Task: estimate the DFT-r2SCAN result for GaAuSr$_2$N (space group P2$_1$/m).
Answer: real relative permittivity (n² − k²) at 633 nm 1.6 and imaginary part of the relative permittivity at 633 nm 4.6

Task: estimate the DFT-r2SCAN result for Zn$_2$ScCa (space group P4/mmm).
Answer: real relative permittivity (n² − k²) at 633 nm -1.6 and imaginary part of the relative permittivity at 633 nm 12

Task: estimate the DFT-r2SCAN result for Sc$_2$La (space group P$\bar{3}$m1).
Answer: real relative permittivity (n² − k²) at 633 nm -11 and imaginary part of the relative permittivity at 633 nm 22

Task: estimate the DFT-r2SCAN result for Al$_2$AuFe (space group P4/mmm).
Answer: real relative permittivity (n² − k²) at 633 nm -1.6 and imaginary part of the relative permittivity at 633 nm 20